According to LDA, NiO8ICl (R3, rhombohedral) has a net spin moment of 0.2 μB per atom. At the r2SCAN level, O incorporated on the N sublattice (next to 2 Ti and 4 Zr) in ZrTiN (Cmmm, orthorhombic) (25% O substitution) shows a density of electronic states g(E) within roughly 0.4 eV on either side of the Fermi level of 0.502 states/eV per atom. At the rev-vdW-DF2 level, FeGaCl6 (R3) (remark: doubtful: the run may have ended in a false, metastable or unconverged electronic or spin state) shows a theoretical band gap of 0.0 eV. At the PET-MAD-S 1.6 (machine-learned potential) level, ZrTa2 (I4/mmm) shows a formation enthalpy of 0.1 eV per atom. According to vdW-DF-C09, a neutral Te-on-Mo antisite defect (site 2 of 2) in WMoTe4 (Pm, monoclinic) (vs. pure elements, 24 atoms/cell) (remark: doubtful: it includes the strain energy of another functional's geometry) has an energy of formation of 2.1 eV. At the PBE+D3(BJ) level, the (11-20) surface of In2NP (P3m1) (5.7 Å film) shows an ionization energy of 5.2 eV. According to PBE, In6P4SbAs (Cm, monoclinic) (remark: doubtful: the gap is so narrow that the bands may be crossed or inverted) has a theoretical band gap of 0.1 eV. According to PBEsol, the E-phase TiNiSi(001) surface (10.4 Å thick film) has a specific surface energy of 2.9 J/m2. At the r2SCAN+D3(BJ) level, a freestanding sheet of HfZrTiS6 (R3, rhombohedral) (2 layers thick) shows a cleaving energy of 0.4 J/m2. According to SevenNet-0 (machine-learned potential), Ba4Mg2P3Cl3 (C2/m, monoclinic) has a formation enthalpy of -1.5 eV per atom. According to PET-OMAD-S+D3(BJ) (machine-learned potential), a freestanding sheet of HfZrSe4 (P21/m, monoclinic) (1 layer thick) has a cleaving energy of 0.7 J/m2. At the PBE level, a neutral N monovacancy in HfNbCN (P3m1, trigonal) (periodic cell with 36 atoms) shows an average outward displacement of the defect's nearest neighbors of 0.036 Å and a largest displacement of a host atom of 0.102 Å. At the r2SCAN level, a neutral N interstitial in Hf2N2O (I4/mmm) (25-atom cell) shows a largest displacement of a host atom of 0.452 Å. According to r2SCAN, the (11-20) surface of AlBN2 (P3m1) (5.7 Å film) has an electron affinity χ of 2.4 eV. According to Stillinger-Weber (force field), Cd3Hg2Se5 (I-4m2, tetragonal) has a cell volume per atom of 28 A^3/atom. According to PBE+D3(BJ), Br incorporated on the Te sublattice (site 2 of 6) in HfZrSeTe3 (P3m1, trigonal) (1 out of 18) has a density of electronic states g(E) within roughly 0.4 eV on either side of the Fermi level of 0.301 states/eV per atom. At the PBE+D3 level, NaLiSe (F-43m, cubic) (remark: doubtful: it includes the strain energy of another functional's geometry) shows an energy of mixing ΔE_mix (reference states: Li2Se and Na2Se, both in space group Fm-3m) of 68.14 meV/atom. At the r2SCAN level, Sr incorporated on the La sublattice in L12 LaSn3 (Pm-3m, cubic) (1 out of 8) shows a density of electronic states g(E) within roughly 0.4 eV on either side of the Fermi level of 0.520 states/eV per atom. According to HSE06@PBE, Y2TaNbO8 (C2, monoclinic) has a theoretical largest energy gap near the Fermi level of 5.684 eV and a theoretical energy of the lowest unoccupied state relative to the highest occupied state of 5.684 eV. According to PBE, the CdZnSe2(11-20) surface (R3m, rhombohedral) (16.8 Å thick film) has an ionization energy of 5.6 eV. At the r2SCAN level, a freestanding sheet of AlTaTe4 (P2/m, monoclinic) (1 layer thick) (remark: doubtful: it includes the strain energy of another functional's geometry) shows a formation enthalpy of -0.3 eV per atom. At the PBEsol level, the Nb4V2C3N3(100) surface (C2/m, monoclinic) (4.6 Å thick film) shows a ⟨d_NN⟩ of 2.030 Å, a slab thickness between the outermost nuclei of 3.123 Å and a min. internuclear distance of 1.957 Å. According to r2SCAN, ZnAg3 (P63/mmc, hexagonal) has a cell volume per atom of 16 A^3/atom. At the LDA level, a freestanding sheet of InGaSe2 (P-3m1, trigonal) (1 layer thick) (remark: doubtful) shows an ionization energy of 6.1 eV. According to revTPSS, Ge substituting for Sn in A15 Zr3Sn (Pm-3n) (25% Ge) has a density of electronic states g(E) within roughly 0.4 eV on either side of the Fermi level of 1.228 states/eV per atom. According to r2SCAN, the ε-Hf3N2(11-20) surface (6.4 Å thick film) has a specific surface energy of 2.7 J/m2. According to PBE, a neutral O monovacancy (next to 1 V) in AlHf2VO8 (I-4, tetragonal) (vs. pure elements, 24 atoms/cell) has an energy of formation of 4.2 eV. According to r2SCAN+rVV10, a freestanding sheet of Bi2Se3 has an electron affinity χ of 5.0 eV. According to PBEsol, the CdCuS2(11-20) surface (P3m1, trigonal) (3.8 Å thick film) has a ⟨d_NN⟩ of 2.223 Å, a slab thickness between the outermost nuclei of 2.984 Å and a min. internuclear distance of 2.141 Å. According to revPBE, PdInSn (P3m1) has a theoretical band gap of 0.0 eV. At the LDA level, Pb incorporated on the Sb sublattice (4-fold site) in K2Sb4S7 (C2/c, monoclinic) (1 out of 8) shows a theoretical largest energy gap near the Fermi level of 1.234 eV and a theoretical energy of the lowest unoccupied state relative to the highest occupied state of 0.000 eV. According to PBE, the Nb2Mn(0001) surface (P-3m1, trigonal) (8.5 Å thick film) (remark: doubtful) has a ⟨d_NN⟩ of 2.630 Å, a slab thickness between the outermost nuclei of 7.086 Å and a min. internuclear distance of 2.591 Å.